chalcopyrite BeSnAs2(101) surface, terminated by Sn over As and, on the other side, terminated by As over Sn
functional: r2SCAN meta-GGA
γ_avg: 1.15 J/m2
average isotropic surface stress (positive = tensile): 1.5 N/m

Zr2Te3(2-1-13) surface (R-3), terminated by Te (out of Zr3Te2) over Zr and, on the other side, terminated by 2 Te over Zr3Te (out of Zr3Te2) and 2 Te
functional: r2SCAN+rVV10
γ_avg: 0.76 J/m2
average isotropic surface stress (positive = tensile): -0.1 N/m